Simulation summary

RPBE predicts that interstitial F at the WSi2(110)/TaN(0001) coincidence interface (tetragonal WSi2, Ta-terminated WC-type TaN) (one solute atom per 0.71 nm², matched at 4:9 surface cells, rotated by 0.2°, TaN strained by 3.1% and 2.3%) (remark: the same calculation in r2SCAN missed its lab check; an idealized interface, with no sites tried inside the TaN; the conductor would break within itself first) has a Rice-Wang strengthening energy per solute atom (positive = strengthening, negative = embrittling), solute remaining on the WSi2 surface of -2.86 eV.

r2SCAN predicts that a Zn atom (neighbours O at 1.98, 2.07, 2.12 and 2.17 Å; H at 1.73 Å; nearest metal Zn at 2.78 Å; 1.73 Å from the defect) at interstitial H (charge -1; as H on metal; nearest metals Zn at 1.7 Å, In at 1.9 Å, Zn at 2.6 Å, Ga at 2.8 Å and Ga at 3.0 Å) in amorphous InGaZnO4 (cooled at 270 K/ps) (remark: not checked against measurements; a learned potential made the glass; usually not the lowest form at this charge; without the cell's charged background, about 0.2 eV higher per unit of positive charge; with the core hole its sign may differ) has an initial-state zinc 1s core-electron binding energy minus its mean value in the film without defects of 0.43 eV and an initial-state contribution to the Zn 1s binding energy shift, referenced to the same atom with no defect present of 0.02 eV.

PBEsol gives Bi-doped m-ZrO2 (P21/c), 6.25 cat% Bi, with 1.56% compensating O vacancies (stress-free, one quasi-random Zr30Bi2O63 cell) (remark: not checked against measurements) a ΔE vs. Pca2_1 of -33.8 meV per formula unit.

ωB97M-V//ωB97X-D3(BJ) gives the gas-phase reaction AlF(NH2)2⁻ → Al(NH2)2 + F⁻ (remark: not checked against measurements; the ion is at best metastable) a dissociation energy at 0 K of 3.34 eV.

r²SCAN+rVV10 predicts that the reaction Si-O + NH3 → Si-NH2 + H-O of one molecule with one Si-O bond in BPSG with an atomic ratio B:P:Si = 3:2:14 (modeled as Si28B6P4O75) (at one 1.61 Å bond picked as typical, with the attacked Si bonded to 4 O, and the leaving O to 2 Si at an angle of 139° to the bond, with the molecule beside it, before it reacts) (remark: the glass is a bond-switching model) has an interatomic distance from the attacked Si center to the leaving-group O of 1.61 Å, a distance between the attacked Si and the N of the molecule of 4.06 Å, a separation of the migrating hydrogen from the molecule-derived nitrogen of 1.02 Å and a distance of the transferred hydrogen atom from the leaving oxygen atom of 3.24 Å.

scalar-relativistic r²SCAN predicts that an isolated pair of neutral Ti and Mo atoms (lowest electronic state found, the interaction energy over the bare nuclei's repulsion) (remark: not checked against measurements) has a screening function φ(0.6 Å) of 0.0404, a screening function φ(0.7 Å) of 0.0276 and a screening function φ(0.8 Å) of 0.0180.

DD-PBE0 predicts that interstitial H in amorphous In-Ga-O with an In/Ga atomic ratio of 1/1 (Fermi level at the conduction band minimum, against ½H2) (remark: a learned potential made the glass; the activation energy is too high, to judge by measurements) has a spread (σ) between samples of the lowest formation energy plus long-range migration barrier, charge +1 of 0.10 eV.

r²SCAN-D4//ωB97X-D3(BJ) gives the reaction of MoCl5 with H2O2 to form Mo(OOH)Cl4 and HCl in the gas phase (remark: the same calculation in ωB97M-V missed its lab check on activation energies) an enthalpic barrier at 298 K from infinitely separated reactants along the doublet reaction path of -6.1 kJ/mol.

PBEsol predicts that monoclinic (P21/c) HfO2 with Gd on 3.12% of the cation sites and Nb on 3.12% of the cation sites (stress-free, one quasi-random Hf30GdNbO64 cell) (remark: not checked against measurements) has a ΔE vs. Pca2_1 of -55.9 meV per formula unit.

harmonic transition-state theory on rev-vdW-DF2 predicts that SiHI3* -> SiI3* + H* on δ-Ni2Si(100) with Ni termination, in the b < a < c setting (remark: this method missed its lab check on barriers; it probably has a faster way to split) has a decadic logarithm of the forward rate coefficient in s⁻¹ at 200 °C of 13.0, a decadic logarithm of the forward rate coefficient in s⁻¹ at 300 °C of 13.0, a decadic logarithm of the forward rate coefficient in s⁻¹ at 400 °C of 13.0, a common logarithm of the rate constant of the back reaction in s⁻¹ per site, at 300 °C and unit coverages of 7.3 and a log10 of the reactive uptake coefficient per gas-surface collision at T = 300 °C of 0.0.

r²SCAN + defect scattering theory predicts that a silver substitutional on nickel in NiSi [Pnma] (remark: not checked against measurements) has an orientationally averaged specific residual resistivity (dilute limit) of 1.79 μΩ cm per at.%, a Δρ0,a/c in the dilute limit of 1.36 μΩ cm per at.%, a dρ_0,b/dc (c → 0) of 2.16 μΩ cm per at.% and a dilute-limit defect resistivity per at.% for current along c of 1.85 μΩ cm per at.%.

r²SCAN+rVV10 predicts that the reaction Si-O + HF → Si-F + H-O of one molecule with one Si-O bond in B-doped silica glass with B/Si = 4/15 (simulated as Si30B8O72) (at one 1.61 Å bond picked as typical, with the attacked Si bonded to 4 O, and the leaving O to 2 Si at an angle of 148° to the bond) (remark: barely checked against measurements; the glass is a bond-switching model; probably about 0.2 eV too low, to judge by coupled cluster on molecules) has an ETS (vs. free gas + empty glass) of 0.94 eV and an energy barrier relative to the most stable pre-reaction complex at the bond of 1.38 eV.

optB88-vdW on rev-vdW-DF2 geometries predicts that an ordered monolayer of the carboxylic acid C7H5F9O2 (R-COOH → RCOO* + ½ H2, R = 1H,1H,2H,2H-perfluorohexyl) on clean Cu(111) (remark: not checked against measurements; a small difference, which magnifies errors) has a differential reaction energy per molecule from 2.60 to 3.04 molecules/nm² (negative = favorable) of -2.3 eV and a differential reaction energy per molecule from 3.04 to 3.64 molecules/nm² (negative = favorable) of -1.4 eV.

r²SCAN ΔSCF on r²SCAN+rVV10 geometries gives an O atom (in C2H3O2; bonded to C, and to Zr of the surface) of reacted acetic acid (split into C2H3O2 (on Zr) and H (on O)) on hydroxylated monoclinic ZrO2 (-111) facet with 4.5 μ-OH groups per nm² (coverage 0.75 per nm²) (remark: not checked against measurements; other products may be lower) an O 1s core-level shift with respect to C-bound O in gaseous AcOH of -1.77 eV, an O 1s CLS in the initial-state approximation, relative to O bonded to C in isolated AcOH molecules of 0.20 eV and a screening term in ΔEB(O 1s) relative to C-bound O in AcOH(g) of -1.97 eV.

HSE06 on r²SCAN geometries predicts that an O atom (bonded to 3 Ga; 3.06 Å from the defect) (the lower in coupling of 2 such) at an O vacancy (charge 0; the missing O was bonded to 3 Ga; nearest metals Ga at 1.6 Å, Ga at 1.6 Å, Ga at 1.9 Å, Ga at 3.4 Å and Ga at 3.5 Å) in glassy Ga2O3 (remark: such values missed their lab check; a learned potential made the glass) has a ¹⁷O quadrupolar coupling constant C_Q of 4.56 MHz.

r²SCAN+rVV10 gives AlN in the flat-layer P6_3/mmc-type hexagonal structure (planarity imposed), 33.3% of cation sites occupied by In (clamped to the wurtzite phase's (0001) plane at -3% biaxial strain, one quasi-random Al32In16N48 cell) (remark: the same calculation in HSE06 missed its lab check) a theoretical electronic band gap (counting any defect levels) of 1.52 eV.

harmonic transition-state theory on r²SCAN+rVV10//rev-vdW-DF2 predicts that the surface reaction SiIN(C(CH3)(NCH3))(CH3)(ads) → SiN(C(CH3)(NCH3))(CH3)(ads) + I(ads) on RhSi(011) (MnP structure, Si termination, b < a < c) (remark: the same calculation in rev-vdW-DF2 missed its lab check on barriers) has a decadic logarithm of the forward rate coefficient in s⁻¹ at 200 °C of 10.1, a decadic logarithm of the forward rate coefficient in s⁻¹ at 300 °C of 10.6, a decadic logarithm of the forward rate coefficient in s⁻¹ at 400 °C of 11.0 and a common logarithm of the rate constant of the back reaction in s⁻¹ per site, at 300 °C and unit coverages of 10.2.

r²SCAN+rVV10 gives tantalum and nitrogen co-doped monoclinic ZrO2 (P21/c) with cation-site and anion-site dopant fractions of 3.12% and 1.56% respectively (stress-free, one quasi-random Zr31TaO63N cell) a tr(ε^S)/3 (static, relative) of 20.1, a smallest principal value of εr^S (static) of 16.2, an intermediate principal clamped static permittivity ε^S of 21.4 and a largest principal low-frequency dielectric constant, clamped (fixed strain) of 22.7.

PBEsol ΔSCF on r²SCAN+rVV10 geometries gives a Cl atom (in Cl3Hf; bonded to Hf; Cl-Hf 2.38 Å) of reacted HfCl4 (split into Cl3Hf (on Al and Ru) and Cl (on Al and Ru)) on bare RuAl(110) surface (coverage 1.00 per nm²) (remark: not checked against measurements; other products may be lower) a Cl 2p3/2 CLS vs. Hf-bonded Cl in gas-phase HfCl4 (WF of the adsorbate-free surface added) of -2.67 eV.

LAK ΔSCF on r²SCAN geometries predicts that an O atom (of a hydroxyl; neighbours Zn at 2.00 Å (which has 4 O), Zn at 2.06 Å (4 O), Zn at 2.08 Å (4 O); H at 0.970 Å; 0.97 Å from the defect) at interstitial H (charge -1; as a hydroxyl; nearest metals Zn at 2.4 Å, Ga at 2.5 Å, Zn at 2.5 Å, Zn at 2.5 Å and Ga at 3.0 Å) in amorphous Ga-Zn oxide (Ga:Zn = 1:2) (remark: a learned potential made the glass; metals trap two of the electrons, and in HSE06 such forms are almost never as stable as charge +1; without the cell's charged background, about 0.2 eV higher per unit of positive charge) has an O 1s binding energy relative to the average for oxygen in the defect-free film of 1.68 eV.

HISS predicts that Zn on La's site in hexagonal La2O3 [P-3m1] (net spin 3 μB at charge +2 and 2 μB at charge +1) (remark: the same atoms are lower as another defect; the spin is unsure; the host also self-traps holes; such barriers missed their lab check, and real ones can be far lower) has a classical barrier for hole capture at charge state +1 (configuration-coordinate diagram) of 0.00 eV and a Marcus activation energy for hole capture by the defect in charge state +1 of 0.00 eV.

r²SCAN+rVV10 gives one NH3 molecule in phosphosilicate glass with one P to eight Si (modelled as Si32P4O74) (at one cell's bottleneck, in a ring of 7 Si, 2 P and 9 O atoms, centred 2.32 Å from the nearest atom of the undisturbed glass, closest contact H to O 2.05 Å, at the transition state) (remark: the glass is a bond-switching model) a QTAIM charge of the molecule of 0.04 e, a maximum intramolecular bond distance of 1.020 Å, a greatest distance moved by any atom of the glass of 0.49 Å and a strain energy stored in the glass of 0.50 eV.

r2SCAN gives an aluminum monovacancy in Al3Ni [Pnma] (site of multiplicity 8 and symmetry 1) a relaxation volume in a 128-site supercell of -4.1 Å³.

r²SCAN-D4/SMD//B3LYP-D4 predicts that aqueous-phase Si–C bond cleavage by H2O in Si(OH)3-CH2SiH3 (SiC or SiCO cluster model) (4 further explicit waters, in pure water, associative path) (remark: this method missed its lab check) has a reactant-complex free energy at 25 °C, referenced to the free reactants of 6.5 kJ/mol, a ΔG(separated reactants → TS1) for Si-O formation with 2 H transfers at 25 °C of 82.5 kJ/mol, a relative Gibbs energy of the intermediate adduct (25 °C, separated reactants taken as zero) of 86.4 kJ/mol, a free energy of the second transition state (Si–C bond breaking and hydrogen transfer) relative to the isolated reactants at 25 °C of 163.7 kJ/mol and a relative free energy of the product complex (PC) at 25 °C, with the sum of the isolated reactants set to zero of -71.7 kJ/mol.